Task: estimate the DFT (PBEsol) result for a (11-20)-oriented surface of rhombohedral ordered Mg₀.₂₅Cd₀.₇₅S₀.₅Se₀.₅ (No. 160) (4.2 Å film).
Answer: surface energy γ 0.35 J/m2

Q: What does PET-OMAD-S (machine-learned potential) give for a (010)-oriented surface of monoclinic ordered Sc₀.₂In₀.₈N (No. 8) (7.0 Å film)?
A: The surface energy γ is 1.44 J/m2.

Q: What does r2SCAN meta-GGA give for a (10-10)-oriented surface of trigonal BHf₄In₂N (No. 164) (8.6 Å film)?
A: The surface energy γ is 2.30 J/m2.

In the lab, InAs (F-43m) shows a surface energy of 0.43 J/m² (single crystal, (110) face, indentation).
Task: estimate the PBEsol+D3(BJ) result for the (110) surface of rock-salt InAs (Fm-3m) (12.0 Å film) (remark: doubtful: it includes the strain energy of another functional's geometry).
Answer: surface energy γ 1.01 J/m2

Task: estimate the SOGGA result for the (001) surface of LaPd2Au (Pmma) (6.8 Å film) (remark: doubtful: it includes the strain energy of another functional's geometry).
Answer: surface energy γ 1.13 J/m2

Task: estimate the SevenNet-l3i5 (machine-learned potential) result for a (010)-oriented surface of monoclinic C₂MoN₂Zr₃ (No. 8) (8.0 Å film).
Answer: surface energy γ 2.31 J/m2

Q: What does DFT (PBEsol) give for a (001)-oriented surface of orthorhombic Mo₅Ta₆W (No. 71) (6.8 Å film)?
A: The surface energy γ is 3.08 J/m2.

Task: estimate the DFT (PBEsol) result for the (100) surface of Ti4CO5 (C2/m) (18.3 Å film).
Answer: surface energy γ 0.74 J/m2

Q: What does HISS give for the (001) surface of Hf2Zn3 (Cmcm) (6.3 Å film) (remark: doubtful: it includes the strain energy of another functional's geometry)?
A: The surface energy γ is 1.84 J/m2.

In the lab, Fe (δ, Im-3m) shows a mean surface energy of 2.08 J/m² (polycrystal).
Q: What does HSE06 hybrid DFT give for a (111)-oriented surface of cubic Fe (No. 225) (9.8 Å film) (remark: doubtful: it includes the strain energy of another functional's geometry)?
A: The surface energy γ is 2.05 J/m2.

Q: What does PET-OMAD-S (machine-learned potential) give for a (100)-oriented surface of orthorhombic BaOSZn (No. 29) (12.5 Å film)?
A: The surface energy γ is 0.40 J/m2.

Task: estimate the HSE06 hybrid DFT result for a (010)-oriented surface of monoclinic BaN₆ (No. 11) (10.8 Å film).
Answer: surface energy γ 0.28 J/m2

Q: What does DFT-LDA give for a (010)-oriented surface of orthorhombic AgInTe₂ (No. 33) (4.5 Å film) (remark: doubtful: it includes the strain energy of another functional's geometry)?
A: The surface energy γ is 0.38 J/m2.

Q: What does MACE-MPA-0 (machine-learned potential) give for a (11-20)-oriented surface of rhombohedral Au₃CuMg₄ (No. 166) (4.6 Å film)?
A: The surface energy γ is 0.74 J/m2.

Task: estimate the HSE03 result for a (100)-oriented surface of tetragonal ordered In₀.₈Al₀.₂P₀.₈As₀.₂ (No. 119) (4.1 Å film) (remark: doubtful: it includes the strain energy of another functional's geometry).
Answer: surface energy γ 0.55 J/m2

Q: What does HSE06 hybrid DFT give for a (10-10)-oriented surface of trigonal CoCu₂Ni₂ (No. 164) (8.6 Å film) (remark: doubtful: it includes the strain energy of another functional's geometry)?
A: The surface energy γ is 1.40 J/m2.

Q: What does BEEF-vdW give for a (001)-oriented surface of monoclinic Cu₂In₅Sr (No. 12) (12.1 Å film) (remark: doubtful: it includes the strain energy of another functional's geometry)?
A: The surface energy γ is 0.54 J/m2.

Q: What does PET-OMat-S (machine-learned potential) give for a (001)-oriented surface of rock-salt CTh (13.2 Å film)?
A: The surface energy γ is 0.77 J/m2.

Task: estimate the SCAN+rVV10 result for a (001)-oriented surface of orthorhombic Lu₂O₅Ti (No. 63) (10.3 Å film) (remark: doubtful: it includes the strain energy of another functional's geometry).
Answer: surface energy γ 1.68 J/m2

Q: What does PET-OMat-S (machine-learned potential) give for a (001)-oriented surface of rock-salt SY (No. 225) (16.4 Å film)?
A: The surface energy γ is 0.44 J/m2.

Q: What does PBEsol+D3(BJ) give for the (010) surface of Ag2GeTe3 (Cmc21) (11.4 Å film) (remark: doubtful: it includes the strain energy of another functional's geometry)?
A: The surface energy γ is 0.47 J/m2.

Q: What does DFT-LDA give for a (100)-oriented surface of tetragonal BaCuSn (No. 129) (9.4 Å film) (remark: doubtful: it includes the strain energy of another functional's geometry)?
A: The surface energy γ is 0.88 J/m2.

Q: What does r2SCAN meta-GGA give for the (100) surface of CaPbO3 (Pnma) (11.8 Å film)?
A: The surface energy γ is 1.12 J/m2.

Q: What does r²SCAN+SOC give for a (001)-oriented surface of monoclinic Au₂Cu₅Pd₄ (No. 12) (11.6 Å film) (remark: doubtful: it includes the strain energy of another functional's geometry)?
A: The surface energy γ is 1.56 J/m2.

Task: estimate the HSEsol+SOC result for a (010)-oriented surface of monoclinic AuV (No. 11) (5.5 Å film) (remark: doubtful: it includes the strain energy of another functional's geometry).
Answer: surface energy γ 1.54 J/m2

Q: What does MACE-MPA-0 (machine-learned potential) give for a (11-20)-oriented surface of rhombohedral Ag₂Al₂Co (No. 160) (5.6 Å film)?
A: The surface energy γ is 0.95 J/m2.

Q: What does DFT (PBEsol) give for the (010) surface of IrNi5Zn6 (Cmmm) (12.2 Å film)?
A: The surface energy γ is 1.82 J/m2.

Q: What does HSEsol give for a (110)-oriented surface of orthorhombic As₂BaCaZn (No. 36) (16.7 Å film) (remark: doubtful: it includes the strain energy of another functional's geometry)?
A: The surface energy γ is 0.95 J/m2.

Q: What does DFT (PBEsol) give for the (110) surface of CaZn (Pm-3m) (5.1 Å film)?
A: The surface energy γ is 0.70 J/m2.

Q: What does r2SCAN meta-GGA give for a (11-20)-oriented surface of rhombohedral Cl₆MnSnTl₂ (No. 148) (7.4 Å film) (remark: not the ground state)?
A: The surface energy γ is 0.10 J/m2.

Q: What does HSE06 hybrid DFT give for a (10-10)-oriented surface of hexagonal Al₃Ga₂RuSc₃ (No. 189) (11.4 Å film) (remark: doubtful: it includes the strain energy of another functional's geometry)?
A: The surface energy γ is 1.66 J/m2.

Task: estimate the DFT (PBEsol) result for a (10-10)-oriented surface of rhombohedral Ag₃Ca₄Rh (No. 166) (7.3 Å film).
Answer: surface energy γ 0.81 J/m2